First-principles data

r2SCAN+rVV10 run on monolayer AlInSe2Te in the α-In2Se3 structure (bottom to top: Se-Al-Te-In-Se), uniform switching at fixed lattice from fourfold-below, sixfold-above, s = path length summed over all atoms, polar form having its fourfold metal below (remark: not checked against measurements) finished: ΔE(s = 5.06 Å) = -17.9 meV per 5-atom cell